Task: estimate the PET-OMAD-S (machine-learned potential) result for Ca₂SeO (space group #123) (remark: doubtful: the cell and its end members may not have kept one structure).
Answer: enthalpy of mixing ΔH_mix from the Fm3̄m end members CaO and CaSe 412.2 meV per atom

Q: What does DFT (LDA) give for Ca₄Se₃O (space group #221) (remark: doubtful: the cell and its end members may not have kept one structure)?
A: The enthalpy of mixing ΔH_mix from the Fm3̄m end members CaO and CaSe is 275.6 meV per atom.